Computed values

| Formula | Space group | Case | Method | Remark | Result |
|---|---|---|---|---|---|
| antifluorite dimagnesium plumbide | - | In incorporated on the Mg sublattice (In_Mg), 1/16 substitution | r2SCAN | - | lattice constant a 6.858 Å; mean distance from the doped site to its 4 nearest neighbours 3.036 Å; change in volume per atom 1.686 % |
| InAlZnO4 | R3m | - | PBE | - | lattice constant a 3.292 Å; lattice constant c 25.92 Å; density 5.552 g/cm³; mean distance to the nearest neighbour 1.968 Å; shortest distance between two atoms 1.895 Å |
| ZrN (zirconium(III) nitride) | P63/mmc | (10-10)-oriented surface, t_film = 10.9 Å | PBEsol | doubtful: it includes the strain energy of another functional's geometry | surface energy 2.4 J/m2 |
| MoTi | Cmmm | (100)-oriented surface, t_film = 11.1 Å | PET-MAD-S 1.6 (machine-learned potential) | - | surface energy 2.7 J/m2 |